Calculated properties

When the reaction Si3H8* + Br* → SiH3SiH2SiH2* + HBr* on Si-terminated NbSi2(10-12) is calculated with rev-vdW-DF2 (remark: not checked against measurements), the ΔEr (each adsorbed species calculated separately) is 0.98 eV.